Calculated properties

With HSE06, we obtain for a Se vacancy (VSe) in Ga2InAg3Se6 [I-4, no. 82] (8g site at (0.23, 0.26, 0.12)) (remark: further charges may be stable) a charge-state transition level (2+/0) referenced to the VBM of 0.39 eV and a charge-state transition level (2+/0) under the CBM of 0.87 eV. Calculations on an Er-for-Mg substitution (ErMg) in antifluorite Mg2C with HSE06 (remark: 4f levels left out) yield a charge-state transition level (+/0) referenced to the VBM of 1.38 eV and a charge-state transition level (+/0) under the CBM of 0.02 eV. Calculations on Ce on Li's site in Li3BO3 [P21/c] (site 4e at 0.01 0.23 0.48) with r2SCAN with HSE06 band edges (remark: further charges may be stable) yield a charge-state transition level (0/2-) referenced to the VBM of 6.33 eV and a charge-state transition level (0/2-) under the CBM of 0.94 eV. With r2SCAN+rVV10 with HSE06 band edges, we obtain for a N-for-S substitution (NS) in Sb2S3 [C2/m, no. 12] (4i Wyckoff site with reduced coordinates (0.15, 0, 0.17)) (remark: further charges may be stable) a charge-state transition level (+/-) referenced to the VBM of 0.15 eV and a charge-state transition level (+/-) under the CBM of 1.62 eV. With HSE06, we obtain for interstitial O (O_{i}) in NaPO3 [P-1, no. 2] a charge-state transition level (+/0) referenced to the VBM of 1.39 eV, a charge-state transition level (+/0) under the CBM of 5.82 eV, a charge-state transition level (0/-) referenced to the VBM of 3.13 eV, a charge-state transition level (0/-) under the CBM of 4.07 eV, a charge-state transition level (-/2-) referenced to the VBM of 3.18 eV and a charge-state transition level (-/2-) under the CBM of 4.02 eV. With r2SCAN with HSE06 band edges, we obtain for a Nb vacancy (VNb) in NbCuO3 [C2/m, no. 12] (Wyckoff position 4h (0, 0.2, 0.5)) a charge-state transition level (4-/5-) referenced to the VBM of 1.58 eV and a charge-state transition level (4-/5-) under the CBM of 0.62 eV. With r2SCAN+rVV10 with HSE06 band edges, we obtain for a Ca vacancy (VCa) in CaBa2Te3 [P-3m1, no. 164] a charge-state transition level (2+/-) referenced to the VBM of 0.46 eV, a charge-state transition level (2+/-) under the CBM of 1.72 eV, a charge-state transition level (-/2-) referenced to the VBM of 0.81 eV and a charge-state transition level (-/2-) under the CBM of 1.37 eV. Calculations on antisite In on the Te sublattice (InTe) in In6TeO12 [R-3, no. 148] with HSE06 (remark: further charges may be stable) yield a charge-state transition level (0/-) referenced to the VBM of 0.57 eV, a charge-state transition level (0/-) under the CBM of 2.30 eV, a charge-state transition level (-/2-) referenced to the VBM of 1.07 eV, a charge-state transition level (-/2-) under the CBM of 1.79 eV, a charge-state transition level (2-/3-) referenced to the VBM of 1.50 eV and a charge-state transition level (2-/3-) under the CBM of 1.37 eV. Calculations on Si on Al's site next to Zr on Al's site in alpha-Al2O3 [R-3c] with r²SCAN (remark: some electrons of Si_Al–Zr_Al(-3) may be the host's own) yield a charge-state transition level (2-/3-) referenced to the VBM of 6.81 eV. Calculations on antisite N on the Ga sublattice (NGa) in ordered Ga0.5Al0.5N [I-42d, no. 122] with r2SCAN with HSE06 band edges (remark: further charges may be stable) yield a charge-state transition level (2+/+) referenced to the VBM of 0.99 eV, a charge-state transition level (2+/+) under the CBM of 3.24 eV, a charge-state transition level (+/0) referenced to the VBM of 2.17 eV, a charge-state transition level (+/0) under the CBM of 2.06 eV, a charge-state transition level (0/-) referenced to the VBM of 2.44 eV and a charge-state transition level (0/-) under the CBM of 1.79 eV. Calculations on antisite N on the Al sublattice (NAl) in ordered In0.125Al0.875N [Cm, no. 8] (site 4b, x/a = 0.34, y/b = 0.25, z/c = 0.18) with r2SCAN with HSE06 band edges (remark: further charges may be stable) yield a charge-state transition level (2+/+) referenced to the VBM of 1.03 eV, a charge-state transition level (2+/+) under the CBM of 3.50 eV, a charge-state transition level (+/0) referenced to the VBM of 1.64 eV, a charge-state transition level (+/0) under the CBM of 2.89 eV, a charge-state transition level (0/-) referenced to the VBM of 2.61 eV and a charge-state transition level (0/-) under the CBM of 1.92 eV. Calculations on N on Se's site in Cu2HgSiSe4 [Pmn21] (site 2a at 0 0.29 0.84) with DD-RSH-CAM yield a charge-state transition level (0/-) referenced to the VBM of 0.78 eV and a charge-state transition level (0/-) under the CBM of 0.67 eV.